Calculated properties

Within r²SCAN+U, Ca6Co3RhO12 (P-1, #2) is found to have a DOS effective mass m_d* of the conduction band of 4.2 mₑ, a CB effective density of states at 300 K of 2.1e+20 cm^-3, a splitting between the lowest CB and the next like-spin CB of 0.03 eV, an energy distance to the bottom of the conduction band of opposite spin of 2.67 eV, a m_h of 5.0 mₑ and an effective hole mass for density of states calculations of 3.1 mₑ.